r²SCAN on HSE06 geometries run on wurtzite GaN in P63mc, In on Ga's site next to Li on Ga's site, charge 0, spin 1, about C1 symmetry, nucleus: Ga with 4 N at 1.91 to 1.96 Å, 1.96 Å from the atom with the most spin (remark: the isotropic part lacks core polarization; in a test radical the isotropic part was over 25% off the all-electron value) finished: isotropic hf interaction constant a of ⁶⁹Ga = -48.0 MHz, Ga-69 dipolar hyperfine constant A_dip (A∥ = A_iso + 2A_dip) = 1.12 MHz
DD-PBE0 on HSE06 geometries run on beta-Ga2O3, Cd substituting for Ga, charge +1, spin 1, on the Ga site with 6 O at a mean 2.00 Å, about Cs symmetry, nucleus: Ga with 6 O at 1.93 to 2.04 Å, 2.01 Å from the atom with the most spin, mean of 2 alike (remark: the isotropic part lacks core polarization) finished: isotropic hf interaction constant a of ⁶⁹Ga = -26.8 MHz, Ga-69 dipolar hyperfine constant A_dip (A∥ = A_iso + 2A_dip) = 0.17 MHz
PBEsol on HSE06 geometries run on zinc-blende GaP in F-43m, vacancy of Ga next to interstitial H, charge -1, spin 1/2, about Cs symmetry, nucleus: Ga with 4 P at 2.35 to 2.38 Å, 2.35 Å from the atom with the most spin, mean of 2 alike (remark: the isotropic part lacks core polarization) finished: isotropic hf interaction constant a of ⁶⁹Ga = -20.0 MHz, Ga-69 dipolar hyperfine constant A_dip (A∥ = A_iso + 2A_dip) = 3.02 MHz